Computed values

| compound | symmetry | system | functional | remark | result |
|---|---|---|---|---|---|
| adsorbed tantalum cluster of 4 atoms on single-layer WS2 | - | lowest-energy structure found, unreacted with the surface | r2SCAN+rVV10 | this method missed its lab check; the intact adatom is only metastable; rests on an intact structure that is metastable against reacting with the surface; the program warned about an electronic state | cluster binding energy per atom vs. separated adatoms on the surface (positive = bound) 2.75 eV; adatom detachment energy (one atom, final state an isolated adatom) 3.91 eV |
| Ti2CN | I4_1/amd, no. 141 | vacancy-assisted Pt migration, ordered compound, not a random alloy, X_Ti–V_Ti pair (X = migrating atom) | RPBE on r2SCAN geometries | the same calculation in r2SCAN missed its lab check; diffusion in real samples may be far faster | Q with thermal equilibrium vacancies (relative to bulk Ti) 8.14 eV |
| 4H-silicon carbide | - | Ag dopant on a Si site (AgSi), 4H phase, net charge -2, total spin 1/2, h site of the Si sublattice, approximate point group C1 | r2SCAN on HSE06 geometries | - | total spin-up minus spin-down population of the Ag atoms 0.19 electrons; total spin-up minus spin-down population of the C atoms 0.75 electrons; total spin-up minus spin-down population of the Si atoms 0.06 electrons |
| rutile germanium oxide | P4_2/mnm, no. 136 | Pd interstitial defect (Pd_i) | HSE | a further charge may be stable; a lower state may be missing; this method missed its lab check | q_max (stable charge states) 4 e; lowest stable net charge 0.00 e |
| bare Ru(0001) | - | band of the bend of CH bonded to two C and N (mixed with the rock of CH3 bonded to C; the lower in wavenumber of 2 such; 2 modes per cell) at the reacting site after the step SiH3(NiPr2) → SiH3* + NiPr2*, 1.0 nm² cell | rev-vdW-DF2 | not checked against measurements; the product may have lower forms | per-cell infrared absorption intensity for light polarized normal to the surface 0.3 km/mol |
| bare InAs(110) | - | etch step *InF + F2(g) → *InF-F + F (on 1 As), where F is shared with In (F2 splitting its F-F bond; once the site has reacted with 1 F2), 1.57 nm² cell | HSE06-D3(BJ)//r2SCAN+rVV10 | not checked against measurements; a barrierless path may exist; a higher saddle may lie on the way; a lower path may exist; the saddle covers only a later part of the step; the saddle covers only part of the step | reverse activation energy 0.04 eV |
| amorphous InGaZnO4 | - | Ga atom (with a share of the trapped electrons; neighbours O at 1.92, 1.93 and 2.00 Å; H at 1.96 Å; nearest metal Ga at 2.49 Å; 1.47 Å from the defect) at an O vacancy holding one H (charge -1; as H on metal; the missing O was bonded to 2 Ga and 1 Zn; nearest metals Ga at 1.5 Å, Ga at 1.5 Å, Zn at 2.0 Å, Zn at 3.8 Å and In at 3.8 Å) | HSE06 ΔSCF on r2SCAN geometries | not checked against measurements; a learned potential made the glass; metals trap two of the electrons, and in HSE06 such forms are almost never as stable as charge +1; without the cell's charged background, about 0.2 eV higher per unit of positive charge | Ga 2p binding energy relative to the average for gallium in the defect-free film -0.36 eV |
| amorphous Ga-Zn oxide (Ga:Zn = 1:1) | - | O atom (bonded to 1 Ga and 2 Zn; 3.87 Å from the defect) at an O vacancy holding two H (charge +2; as one H on metal and a hydroxyl; the missing O was bonded to 1 Ga and 2 Zn; nearest metals Ga at 1.7 Å, Zn at 2.1 Å, Zn at 2.1 Å, Zn at 2.9 Å and Zn at 3.8 Å) | HSE06 on r2SCAN geometries | such values missed their lab check; a learned potential made the glass | ¹⁷O quadrupolar coupling constant C_Q 5.30 MHz |
| F-covered amorphous SiO2 (4.1 F atoms/nm²) | - | etch step (*O)SiF3 + CF3(g) → *O• + SiF3(CF3)(g) (CF3• breaking the last Si-O back bond, from the Si side; once the site has reacted with 1 HF), bonded neighbors of one Si in the initial state: F (1.56 Å), F (1.56 Å), F (1.57 Å), O (1.60 Å), lateral cell area 1.45 nm² | rev-vdW-DF2//r2SCAN+rVV10 | not checked against measurements; one patch of a glass that a learned potential made; one site of one small amorphous model; the surface is metastable, as it has a lower form | energy of adsorption before the reaction step (negative if bound) -0.27 eV; net reaction energy including product desorption, relative to the separated reactants 2.41 eV; E(adsorbed products) − E(separated reactants) 2.24 eV; energy to desorb the gaseous product 0.17 eV |
| amorphous indium gallium zinc oxide with an atomic ratio of In:Ga:Zn = 1:4:1 | - | O atom (bonded to 3 Ga; 3.17 Å from the defect) at an O vacancy holding two H (charge +2; as one H on metal and a hydroxyl; the missing O was bonded to 2 Ga and 1 Zn; nearest metals Ga at 1.9 Å, Ga at 2.2 Å, Zn at 2.6 Å, Ga at 3.0 Å and Ga at 3.6 Å) | HSE06 on r2SCAN geometries | such values missed their lab check; a learned potential made the glass | ¹⁷O quadrupolar coupling constant C_Q 4.84 MHz |
| monoclinic zirconium oxide | - | Ti dopant on a Zr site neighboring a Si dopant on a Zr site (TiZr–SiZr), charge -1, spin 1/2, about C1 symmetry, nucleus: Ti with 7 O at 2.01 to 2.37 Å and 1 Si at 2.84 Å, part of the defect and with the most spin | r2SCAN on HSE06 geometries | not checked against measurements | quadrupole coupling constant eQV_zz/h for titanium-47 -39.6 MHz |
| HfB2 (hafnium diboride) | P6/mmm, no. 191 | Na interstitial defect (Na_i) | r²SCAN | - | Na Bader charge 0.66 e; local magnetic moment on Na 0 Bohr magnetons; defect relaxation volume 16.9 Å3; nearest Na–B separation 2.04 Å; nearest Na–Hf separation 2.14 Å |
| monoclinic HfO2(001) hydroxylated to 7.6 bridged OH groups/nm² | - | surface Hf atom (bonded to 6 O, and to F of the adsorbate; 1.1 Å below the adsorbate-free surface's top heavy atom) beside intact adsorbed XeF2, coverage = 0.95/nm2 | HSE06 ΔSCF on r2SCAN+rVV10 geometries | its lab check passed, but had no case like this; its calibration, in a metal, may not carry over; at best metastable, as a reacted form is lower; less sure for a transition metal in a compound | Hf 4f7/2 BE (vs. E_vac of the adsorbate-free surface, one-point calibration to experiment) 21.44 eV |
| 2H-molybdenum(IV) sulfide | - | S vacancy neighboring a Ti dopant on a Mo site (VS–TiMo), 2H polytype, at the measured lattice, charge 0, atom: Mo with 5 S at 2.32 to 2.39 Å, 2.5 Å from the defect | r2SCAN ΔSCF | such values missed their lab check, which had only other elements; the ground state's spin is unsure | Mo 3d core-level shift (CLS) referenced to the ideal bulk crystal -0.48 eV; initial-state Mo 3d binding-energy shift with respect to the pristine crystal -0.25 eV; core-hole screening component of the molybdenum 3d XPS chemical shift vs. the defect-free crystal -0.23 eV |
| O vacancy near the interface between amorphous HfO2 and monolayer WSe2, HfO2 on top | - | 6.3 Å from interface 1 in a-HfO2, coordinated by 3 Hf | TASK | one site in one model; a nearby site is lower; a lower state of another sort isn't counted; includes a wider rearrangement of the stack; not converged with the cell's size; a lower structure may be missing; the same calculation in HSE06 missed its lab check | Hubbard U of the defect level, U_eff, with q = +1 as the middle charge state -0.21 eV |
| bond scission step AlCl3* → AlCl2* + Cl* on the Al/Sc-terminated (111) facet of Al3Sc at an initial coverage of 5.2 I* per nm² | - | periodic surface cell of 1.16 square nanometres | harmonic transition-state theory on r2SCAN+rVV10//rev-vdW-DF2 | the same calculation in rev-vdW-DF2 missed its lab check on clean surfaces' barriers; the saddle has no imaginary mode on a rigid slab; the layer rearranges into a higher form than its reference, and a lower one may exist; any barrier to entering the layer is left out; may be too fast, as any rise to the separated fragments isn't counted | common logarithm of the reaction probability per surface collision from the gas phase at 300 °C, layer blocking not included 0.0 |